Q: What does GGA-PBEsol give for Sc5Sb4S (I4/mmm)?
A: The near-Fermi-level density of states (DOS, window half-width ≈ 0.2 eV) is 0.275 states/eV per atom, the Hill-averaged shear modulus G_H is 41.46 GPa, the VRH-averaged elastic modulus E is 105.1 GPa, the elastic stiffness coefficient c11 is 123.1 GPa, the elastic stiffness coefficient c12 is 73.47 GPa and the elastic stiffness coefficient c13 is 25.62 GPa.

Task: estimate the HSE result for rhombohedral K3SeTaTe3 (No. 160) (+1% [0001] uniaxial strain).
Answer: calculated minimum direct energy gap 2.057 eV and hole conductivity effective mass (directional harmonic mean) 0.704 mₑ

Task: estimate the r²SCAN result for CsTiI3 (P63/mmc) (+1% biaxial strain in the (10-10) plane).
Answer: net spin moment 0.40 μB per atom

Q: What does r²SCAN give for Pu (Fddd) (+2.4% biaxial strain in the (010) plane)?
A: The b-axis lattice constant is 5.453 Å, the ρ_calc is 22.86 g/cc, the mean nearest-neighbour distance is 2.409 Å, the shortest Pu–neighbor distance in the first coordination shell is 2.409 Å, the longest Pu–neighbour distance in the first coordination sphere is 2.409 Å and the out-of-plane strain normal to (010) is -2.188 %.
Measurements on unstrained Pu (γ, Fddd) find a density of 17.14 g/cm³ (high-temperature phase).